| Compound | Case | Functional | Remark | Zr 3d5/2 relative binding energy (substrate line set to zero) [eV] |
|---|---|---|---|---|
| ZrO2(-111) (monoclinic, hydroxylated, bridging OH at 4.5 nm⁻²) | surface Zr atom (bonded to 6 O; 1.4 Å below the adsorbate-free surface's top heavy atom) beside the adsorbed product of the step OH* + MeSO3H → O3SMe* + H2O, θ = 0.75 nm⁻² | HSE06 ΔSCF on r2SCAN+rVV10 geometries | its lab check passed, but had no case like this; the product may have lower forms; less sure for a transition metal in a compound | 0.42 |